unsupported (111) nanosheet comprising 5 cationic layers of m-ZrO₂ (P21/c), with 1 HF taken up on each face per 49 Å² cell by r²SCAN+rVV10 (remark: not checked against measurements) => specific surface energy (mean of both faces, relative to the crystal and free HF at 0 K) 0.83 J/m^2, energy with respect to the bulk monoclinic (P21/c) phase and isolated HF at 0 K 255.1 meV per cation, ΔE_ads per HF vs. the bare slab (exothermic if negative) -2.273 eV
[Ca(NH₃)(H₂O)₇]²⁺ = [Ca(NH₃)(OH)(H₂O)₅]⁺ + H₂O + H⁺ (aqueous) by ωB97M-V/SMD//B3LYP-D4 with 12 explicit outer waters (remark: this method missed its lab check; the method's mean absolute error on like measurements is 1.6 log units) => −log K_a at 25 °C 12.2, standard reaction free energy ΔG° at 25 °C 69.6 kJ mol⁻¹